Calculated properties

* In-Zn-O in the amorphous phase (In:Zn at. ratio 1:3), O atom (neighbours Zn at 1.93 Å (which has 4 O), Zn at 2.00 Å (4 O), Zn at 2.07 Å (3 O), In at 2.10 Å (5 O); 2.45 Å from the defect) at an O vacancy holding one H (charge +1; as H on metal; the missing O was bonded to 3 In and 1 Zn; nearest metals Zn at 2.0 Å, In at 2.1 Å, In at 2.2 Å, In at 2.7 Å and Zn at 2.8 Å): HSE06 on r2SCAN geometries (remark: such values missed their lab check; a learned potential made the glass) ¹⁷O quadrupole coupling constant (C_Q) 1.65 MHz, ηQ 0.69
* HCl* → Cl* + H* step on silicon-terminated C54-TiSi₂(111): rev-vdW-DF2 (remark: this method missed its lab check) Ea from the adsorbed reactant 0.09 eV, apparent activation barrier, referenced to the gas-phase reactant -0.14 eV
* the gas-phase reaction GeMe2F2 → GeMeF2 + Me: a collision-limit estimate on CCSD(T)//PBE0-D3(BJ) (remark: not checked against measurements) log10 of the upper limit to the high-pressure-limit rate constant (s⁻¹) at 200 °C -20.0, log10 of the upper limit to the high-pressure-limit rate constant (s⁻¹) at 300 °C -13.2, log10 of the upper limit to the high-pressure-limit rate constant (s⁻¹) at 400 °C -8.5
* red copper oxide (Pn3̄m, no. 224), As-for-O substitution (AsO): r²SCAN unpaired-electron count n_unp at a net charge of 0 1, unpaired-electron count n_unp at a net charge of -1 0.0, on-site magnetic moment of As in the 0 charge state, integrated over the PAW sphere 0.14 Bohr magnetons
* amorphous In-Ga-Zn oxide (In:Ga:Zn = 1:3:2), In atom (neighbours O at 2.07, 2.12, 2.14, 2.19 and 2.33 Å; nearest metal Ga at 3.00 Å; 2.27 Å from the defect) at an O vacancy (charge +1; the missing O was bonded to 2 In and 2 Zn; nearest metals In at 1.9 Å, In at 2.3 Å, Zn at 2.3 Å, Zn at 2.4 Å and Zn at 3.4 Å): r²SCAN (remark: a learned potential made the glass; this form is never the stable one in HSE06) spin-up minus spin-down s-electron count in the atomic PAW sphere 0.008 electrons, on-site p spin magnetisation within the PAW radius -0.001 electrons, d-orbital spin population in the atom's PAW sphere 0.001 electrons
* nickel (Fm3̄m, no. 225), He trapped at a vacancy, FM, He coordinated by 12 Ni: RPBE minimum He-Ni distance 2.54 Å, distance from He to the nearest ideal Ni lattice site (vacant) 0.00 Å
* the aqueous cleavage of the Si-Br bond of Si(SiH3)3-Br (a cluster model of silicon after a halogen's etch) by water (helped by NH3), 3 further explicit waters, etchant at 1 mol/L, direct path with no adduct: r2SCAN-D4/SMD//B3LYP-D4 (remark: this method missed its lab check) G_rel of the reactant complex (RC) at 25 °C, with the infinitely separated reactants set to zero 31.0 kJ mol⁻¹, ΔG of the product complex vs. separated reactants (25 °C) -51.3 kJ mol⁻¹
* MoF₂/Mo(111): rev-vdW-DF2 shortest adsorbate-surface Mo-Mo bond length 2.47 Å, nearest surface Mo distance from adsorbate F 2.09 Å, r_max(Mo–F), adsorbate-internal bonds 2.14 Å